Computed values

Task: estimate the r²SCAN+rVV10 result for the reaction Hf* + 4 F* + CO(g) → Hf vacancy + HfF4(CO)(g) at a top Hf atom (originally bonded to 6 F; already out on the surface, 6.3 Å from its lattice site) on fluorinated (-111) surface of monoclinic HfO₂ with 18.3 F atoms per nm² (rebuilt surface structure, A_cell = 1.31 nm²) (remark: not checked against measurements; the surface has many rebuilt forms, and lower ones may exist; the surface is metastable, as it has a lower form).
Answer: overall reaction energy per atom removed 2.23 eV

Q: What does rev-vdW-DF2//r²SCAN+rVV10 give for the reaction Sr* + 2 F* + 2 Hdmae(g) → Sr vacancy + Sr(dmae)2(g) + 2 HF(g) (dmae = 2-dimethylaminoethoxide) at a top Sr atom (originally bonded to 7 F) on SrF2(111) (1.29 nm² cell) (remark: r2SCAN+rVV10 missed its lab check on which materials etch)?
A: The overall reaction energy per atom removed is 6.86 eV.

Q: What does HSE06-D3(BJ)//r²SCAN+rVV10 give for the reaction Y* + 3 F* + H2(g) → Y vacancy + YHF2(g) + HF(g) at a top Y atom (originally bonded to 3 O and 3 F) on fluorinated (111) surface of cubic bixbyite Y₂O₃, 3.1 F atoms/nm² (surface unit cell of 1.94 nm²) (remark: r2SCAN+rVV10 missed its lab check on which materials etch)?
A: The overall reaction energy per atom removed is 10.78 eV.

Q: What does ωB97M-V//r²SCAN+rVV10 give for the etch reaction TiO2(s) + 4 iPrOH(g) → Ti(OiPr)4(g) + 2 H2O(g) of bulk TiO2 in P42/mnm (remark: only r2SCAN+rVV10 has a lab check's verdict)?
A: The overall reaction energy per atom removed is 0.80 eV.

Task: estimate the HSE06-D3(BJ)//r²SCAN+rVV10 result for the etch reaction CuCl(s) + en(g) → CuCl(en)(g) (en = ethylenediamine) of bulk CuCl crystal in F-43m (remark: only r2SCAN+rVV10 has a lab check's verdict).
Answer: overall reaction energy per atom removed 0.63 eV

Q: What does r²SCAN+rVV10 give for the reaction Hf* + 4 F* + Hacac(g) → Hf vacancy + HfF3(acac)(g) + HF(g) at a top Hf atom (originally bonded to 6 F) on (-111) surface of HfF₄ (surface unit cell of 1.78 nm²) (remark: this method missed its lab check on which materials etch)?
A: The overall reaction energy per atom removed is 2.66 eV.

Task: estimate the RPBE//r²SCAN+rVV10 result for the reaction Ga* + 3 F* + 2 Sn(acac)2(g) → Ga vacancy + GaF(acac)2(g) + 2 SnF(acac)(g) at a top Ga atom (originally bonded to 6 F) on six-coordinated surface site of GaF₃(01-12) (surface unit cell of 2.01 nm²) (remark: r2SCAN+rVV10 missed its lab check on which materials etch).
Answer: overall reaction energy per atom removed 0.48 eV

Task: estimate the r²SCAN+rVV10 result for the etch reaction PdCl2(s) + 2 HBr(g) → PdBr2(g) + 2 HCl(g) of bulk PdCl₂ crystal in Pnnm (remark: another spin state is close in energy).
Answer: overall reaction energy per atom removed 2.37 eV

Q: What does RPBE//r²SCAN+rVV10 give for the reaction Al* + 3 F* + NH3(g) → Al vacancy + AlF2(NH2)(g) + HF(g) at a top Al atom (originally bonded to 3 O and 3 F) on fluorinated α-Al2O3(0001), with 15.3 F per nm² (1.37 nm² cell) (remark: r2SCAN+rVV10 missed its lab check on which materials etch)?
A: The overall reaction energy per atom removed is 3.30 eV.

Q: What does RPBE//r²SCAN+rVV10 give for the etch reaction MgF2(s) + CH3COOH(g) → MgF(CH3COO)(g) + HF(g) of bulk MgF₂ crystal in P42/mnm (remark: only r2SCAN+rVV10 has a lab check's verdict)?
A: The overall reaction energy per atom removed is 2.69 eV.

Task: estimate the r²SCAN+rVV10 result for the reaction Sn* + 4 F* + 2 SiH4(g) → Sn vacancy + SnH2F2(g) + 2 SiH3F(g) at a top Sn atom (originally bonded to 6 F) on (001) surface of SnF₄ (surface unit cell of 1.65 nm²) (remark: this method missed its lab check on which materials etch).
Answer: overall reaction energy per atom removed 2.81 eV

Q: What does rev-vdW-DF2//r²SCAN+rVV10 give for the reaction Sc* + 3 F* + SiBr4(g) → Sc vacancy + ScF2Br(g) + SiFBr3(g) at a top Sc atom (originally bonded to 6 F) on six-coordinated surface site of ScF₃(100) (surface unit cell of 1.62 nm²) (remark: r2SCAN+rVV10 missed its lab check on which materials etch; includes a rearrangement of the surface; the vacancy's form may be peculiar to r2SCAN+rVV10)?
A: The overall reaction energy per atom removed is 4.00 eV.